Q: What does LAK on r²SCAN geometries give for an O atom (neighbours Ga at 1.95 Å (which has 5 O), Zn at 1.99 Å (3 O), Zn at 2.10 Å (6 O), Zn at 2.25 Å (5 O); 3.06 Å from the defect) at an O vacancy holding one H (charge 0; as H on metal; the missing O was bonded to 2 In and 2 Zn; nearest metals Zn at 1.9 Å, In at 2.1 Å, In at 2.3 Å, Zn at 2.4 Å and Ga at 2.7 Å) in In-Ga-Zn oxide (amorphous, 2:1:2 metal atomic ratio) (remark: not checked against measurements; a learned potential made the glass; it may ionize in a larger cell; this form is never the stable one in HSE06)?
A: The contact hyperfine parameter for O-17 is -82.0 MHz, the principal ¹⁷O hyperfine coupling constant of smallest magnitude is -67.0 MHz, the ¹⁷O hyperfine tensor eigenvalue of second-largest magnitude is -67.0 MHz and the largest-magnitude principal component of the oxygen-17 hyperfine interaction is -113 MHz.